Simulation summary

* V2Cr2C3 in C2/m: r²SCAN magnetic moment 0.00 μB per atom
* Mg2Pd2Ga in C2/c: r²SCAN magnetic moment 0.00 μB per atom